Crystal, Symmetry, Method, Result
Ba2PaO3N, "Immm, no. 71", HSE06 hybrid DFT, computed Eg^dir 2.94 eV; computed E_gap with SO coupling 2.75 eV; computed lowest direct bandgap including spin-orbit interaction 2.75 eV
CsNaHgTe2, I-4m2, r2SCAN+rVV10, computed Eg^dir 0.76 eV; computed E_gap with SO coupling 0.60 eV